Calculated properties

r²SCAN+D3(BJ) predicts that N_S (site 2 of 7) in monoclinic Mo2Nb2S7Se (Pm) (site fraction 1/14) has a density of states within about 0.4 eV of the Fermi level of 0.495 states/eV per atom.
DFT-HSE06 predicts that vanadium substituting for cobalt (6-fold site) in cubic Co7Ge6Hf4 (Im-3m) (doped with 7.14% vanadium) has a density of states within about 0.4 eV of the Fermi level of 0.300 states/eV per atom.